{"formula": "SrO3", "sg": "Aea2", "xc": "r²SCAN", "depth of the in-gap state of the self-trapped hole [eV]": 2.12, "self-trapping energy EST of a hole [eV]": 0.865}
{"formula": "Gd₃Ni₂Si₂N₃", "sg": "I4/mmm", "xc": "r²SCAN", "G-modulus [GPa]": 91, "Young's modulus (Y) [GPa]": 231}
{"formula": "chalcopyrite AgAlSe₂", "xc": "r2SCANh", "heat of formation [eV per atom]": -0.79}
{"formula": "calcium ferrite-type CaAl₂O₄", "sg": "Pnma", "xc": "r²SCAN", "total magnetic moment per atom [μB/atom]": 0.00}
{"formula": "SrZnAs₂O₇", "sg": "P2₁/c", "xc": "r2SCAN+U, scaled to measurement", "r²SCAN+U emission energy Eem of Mn²⁺ [eV]": 1.70}
{"formula": "Y2Cd3In3", "sg": "Pmmm", "xc": "r²SCAN", "volume per atom [A^3/atom]": 23.9}
{"formula": "MgHg₇Zn₈S₁₆", "sg": "P1", "xc": "r2SCANh", "total magnetic moment per atom [μB/atom]": 0.00}
{"formula": "BiAsSe3", "sg": "R3m", "xc": "HSE", "calculated band gap [eV]": 0.77}